- Pb₂Cd₂S₃Te in #8, +0.8% [010] uniaxial strain: DFT-r2SCAN (remark: doubtful: this method may have relaxed the cell to another structure than the given one) wavenumber of the lowest-lying optical phonon at the Brillouin zone centre (negative if imaginary) 31.25 cm⁻¹